Simulation summary

the formation of H₃C–BCl–SiF₃ from BCl and H₃C–SiF₃ by insertion was studied in ωB97M-V (PySCF), where its ΔE‡ for insertion equals 85.64 kJ mol⁻¹, its product energy relative to separated reactants equals -224.84 kJ mol⁻¹ and its ET − ES of the attacking species equals 253.31 kJ mol⁻¹.

O/Ru(0001) (ε = +2%, 300 L O₂ dosed at 600 K) was studied in the mean of r2SCAN and BEEF-vdW, where its differential adsorption energy ΔE_diff of the last O adatoms equals -1.63 eV and its average E_ads of O equals -2.37 eV.

a Σ11(113) grain boundary in Rh with F in hole 1 was studied in PET-MAD (a learned potential), where its GB segregation energy E_seg per defect equals -1.43 eV and its volume expansion per unit boundary area equals 0.974 Å.

sample 4 of the contact of amorphous Ti₀.₃₃Si₀.₆₇ on silicon with Si replaced by In at plane 2, site 1 (4 Si neighbours) was studied in a tunnelling model on r2SCAN (VASP, relaxed), where its log10(contact resistivity in ohm-cm²) equals -9.20.

Within PET-MAD (a learned potential), the Si²⁺–O–Si⁴⁺ migration pathway for B across bridge #29 (171° angle at O) at the model A Si(001)–SiO₂ interface is found to have a hop reaction energy (EFS − EIS) of -0.200 eV and a migration barrier height ΔEm of 1.17 eV.

Within PET-MAD (a learned potential), O2 on Sc(0001), with oxygen at 1/2 ML is found to have a barrier to O₂ dissociation of 0.00 eV and a dissociative adsorption energy of O₂ of -14.3 eV.

Within PET-MAD (a learned potential), a Σ5(310) molybdenum grain boundary with carbon segregated to interstitial site 1 in a 2-fold supercell is found to have a GB segregation energy E_seg per defect of -2.30 eV and a volume expansion per unit boundary area of 0.315 Å.

the Co Σ17(530) GB (configuration 2) with B and S interstitials in positions 1 and 2 respectively was studied in PET-OMATPES (a learned potential), where its GB segregation energy E_seg per defect equals -2.04 eV, its grain boundary formation energy equals -0.325 J/m² and its volume expansion per unit boundary area equals 0.525 Å.

a Σ11(113) grain boundary in Cu with O in hole 1 and O in hole 2, in a 2-fold cell was studied in r2SCAN (our DFT code, on a learned potential's structure, coarse mesh), where its GB segregation energy E_seg per defect equals -0.821 eV and its grain boundary formation energy equals -0.892 J/m².

Within r2SCAN (our DFT code, four layers), O/Pt(111) at -2.7% strain is found to have a ΔE_ads(O, θ = 1/4 ML) of -0.934 eV and a differential Ead of O (θ from 1/4 to 1/2 ML) of -0.597 eV.

Within PET-OMATPES (a learned potential), a Σ9(221) coincidence-site-lattice boundary in cobalt hosting boron in interstitial cavity no. 1 is found to have a GB segregation energy E_seg per defect of -2.01 eV and a volume expansion per unit boundary area of 0.359 Å.

the monolayer Ru/Ir(111) surface with adsorbed oxygen was studied in HSE06 (our DFT code), where its ΔE_ads(O, θ = 1/4 ML) equals -2.93 eV, its differential Ead of O (θ from 1/4 to 1/2 ML) equals -1.95 eV, its adsorption energy of oxygen on increasing the coverage from 1/2 to 1 ML equals -1.63 eV and its Δφ(θ = 1/4 ML) equals 0.33 eV.

atomic oxygen on a Pt monolayer on Rh/Pt(111) was studied in PET-MAD (a learned potential), where its ΔE_ads(O, θ = 1/4 ML) equals -1.90 eV, its differential Ead of O (θ from 1/4 to 1/2 ML) equals -1.42 eV, its adsorption energy of oxygen on increasing the coverage from 1/2 to 1 ML equals -0.334 eV and its perpendicular O vibrational frequency at 1/4 ML equals 418 cm⁻¹.

Within the mean of r2SCAN and BEEF-vdW, O adsorbed on monolayer Al on Mo(110) under -2.8% strain is found to have a ΔE_ads(O, θ = 1/4 ML) of -4.43 eV, a differential Ead of O (θ from 1/4 to 1/2 ML) of -4.11 eV, an adsorption energy of oxygen on increasing the coverage from 1/2 to 1 ML of -4.82 eV, a Δφ(θ = 1/4 ML) of 0.26 eV, a perpendicular O vibrational frequency at 1/4 ML of 479 cm⁻¹ and a surface–subsurface layer swap energy with adsorbed O of 0.72 eV atom⁻¹.

Within r2SCAN (CP2K, on a learned potential's structure), a Σ5(210) copper grain boundary with carbon segregated to interstitial site 1 in a 3-fold supercell is found to have a specific GB resistivity γ of 0.3574 fΩ m².

Within r2SCAN (VASP, relaxed), Se for Ge in plane 1 (site 3, with 4 Ti, 2 Ge and 1 Si as neighbours) at a contact of amorphous Ti0.50(Si,Ge)0.50 on Si0.5Ge0.5, sample 4 is found to have a segregation energy relative to the bulk of -2.85 eV, a ΔΦBn of 0.0747 eV and a ΔV on dopant incorporation of 1.68 Å3.